α-cristobalite SiO2(101) with 4.9 single silanols per nm², reaction O-Hf(C5H5)(NMe2)2* + MeOH → O-Hf(C5H5)(NMe2)(OMe)* + HNMe2 (co-reactant's ligand exchange; following O-H* + HfCp(NMe2)3 → O-Hf(C5H5)(NMe2)2* + HNMe2; the grafted Hf is bonded to one O of the surface), 1.63 nm² cell
functional: r2SCAN+rVV10
zero-point vibrational contribution to ΔE_ads in the pre-reaction state: 0.08 eV
zero-point vibrational contribution to the energy of reaction, from isolated reactants to isolated products: 0.02 eV

amorphous InGaZnO₄ with a low mass density of 5.53 g cm⁻³, O vacancy (charge +1; the missing O was bonded to 1 Ga and 2 Zn; nearest metals Ga at 1.6 Å, Zn at 1.9 Å, Ga at 3.0 Å, Zn at 3.2 Å and Ga at 3.7 Å)
functional: LAK on r2SCAN geometries
remark: not checked against measurements; a learned potential made the glass; this form is never the stable one in HSE06
standard deviation of the full EPR spectrum due to In, Ga and H hyperfine splittings: 51.0 mT
rms width of the whole ESR spectrum from In, Ga and H hyperfine coupling with the dominant nucleus omitted: 3.7 mT
spin participation ratio (as a fraction of a cell of about 170 atoms): 0.043

MoOI adsorbed on Mo(321)
functional: detailed balance with unit sticking on r2SCAN+rVV10//rev-vdW-DF2
remark: the same calculation in rev-vdW-DF2 missed its lab check on binding energies
log₁₀ of the desorption rate coefficient in s⁻¹ at 200 °C: -62.4
log₁₀ of the desorption rate coefficient in s⁻¹ at 300 °C: -48.3
log₁₀ of the desorption rate coefficient in s⁻¹ at 400 °C: -38.4

monoclinic HfO₂(1̄11) hydroxylated to 2.3 OH/nm² at terminal sites and 2.3 OH/nm² at bridging sites, reaction MoO2Cl2 → MoO2Cl* + Cl*, surface cell area 1.31 nm²
functional: optB88-vdW//r2SCAN+rVV10
remark: not checked against measurements; other bonds change too
ΔE_rxn (separated reactants → adsorbed products): -2.01 eV

HCOOH adsorbed on Si(100)-(2×1), with one OH and one H on each dimer, and every OH on the same side of the row, coverage 0.85 per nm², intact
functional: ωB97M-V//r2SCAN+rVV10
remark: not checked against measurements; at best metastable, as a reacted form is lower in r2SCAN+rVV10
E_ads (negative for stable adsorption): -0.70 eV

thermally driven ALD of Ru on Ru(0001) with ruthenium 2,4-pentanedionate, Ru(C5H7O2)3, followed by N₂H₄, doses: 10 Pa for 2 s then 100 Pa for 10 s, with 5 s purges, acac: acetylacetonate
functional: a mean-field microkinetic model on r2SCAN+rVV10//rev-vdW-DF2 (worse than guessing on published processes)
remark: this model missed its lab check; the model has no sink for the precursor's carbon, so any that stays limits growth
low-temperature edge of the ALD window for temperatures scanned from 50 to 400 °C: 350 °C

amorphous In-Zn oxide (In:Zn = 1:1), In atom (bonded to 4 O; to 5 O without the defect; 2.59 Å from the defect) at interstitial H (charge -1; as a hydroxyl; nearest metals Zn at 2.5 Å, Zn at 2.5 Å, Zn at 2.6 Å, In at 2.6 Å and In at 2.6 Å)
functional: r2SCAN meta-GGA
remark: not checked against measurements; a learned potential made the glass; metals trap two of the electrons, and in HSE06 such forms are almost never as stable as charge +1; without the cell's charged background, about 0.2 eV higher per unit of positive charge; with the core hole its sign may differ
In 1s XPS binding energy shift (initial-state approximation) referenced to the mean of all In sites in the defect-free film: -0.22 eV
In 1s binding energy shift without final-state effects, relative to the same atom in the absence of the defect: 0.24 eV

electron attachment to an isolated Al(CF₃)₃ molecule with dissociation into neutral Al(CF₃)₂ and the CF₃⁻ anion
functional: B2GP-PLYP-D3(BJ)//ωB97X-D3(BJ)
remark: not checked against measurements
minimum energy thermochemically required for the reaction at 0 K: 1.46 eV

Si2ON2 (Cmc21), interstitial Fe, in the growth that favours it most, with chemical potentials relative to the elements of 0 eV for Fe
functional: r2SCAN with HSE06 band edges
remark: a lower state may be missing; not checked against measurements
defect formation energy at the valence band maximum (q = +1): 0.14 eV
defect formation energy at the valence band maximum (q = 0): 4.81 eV
defect formation energy at the valence band maximum (q = -1): 9.29 eV
defect formation energy at the valence band maximum (q = -2): 14.77 eV
E_form (EF at midgap): 3.45 eV

w-Al₀.₆₇Sc₀.₃₃N(0001) capacitor (Al(111) electrodes, shorted, V = 0), 8 cation planes thick, ordered alloy with zigzag chains of the rarer cation, fcc Al strained to fit the film, abrupt single-domain model, with 2/3 N added for each outermost cation at its top interface, polarized toward the top interface, planes counted from the interface that the polarization points away from
functional: r2SCAN+rVV10
remark: not checked against measurements; an electrode reconstructed
PDOS of cation plane 1 at the Fermi level: 0.024 per eV per cation
PDOS of cation plane 2 at the Fermi level: 0.0026 per eV per cation
PDOS of cation plane 3 at the Fermi level: 0.00049 per eV per cation
PDOS of cation plane 4 at the Fermi level: 0.00011 per eV per cation
PDOS of cation plane 5 at the Fermi level: 3.4e-05 per eV per cation
PDOS of cation plane 6 at the Fermi level: 0.00038 per eV per cation